Calculated properties

formula; space group; functional; calculated gap between occupied and unoccupied bands at the sampled k-points (may overestimate the band gap, reported as 0 below 0.1 eV) [eV]
Ni2TlNaO3; P212121; PBE+U; 1.30